A neutral vacant Si site (6-fold site) in GeSi2N4 (Imma, orthorhombic) (28-atom cell, from the pure elements) was studied in PBEsol, where its formation enthalpy equals 9.22 eV. a (11-20)-oriented InCuNi surface (P3m1, trigonal) (6.5 Å film) was studied in LDA, where its work function φ equals 4.77 eV.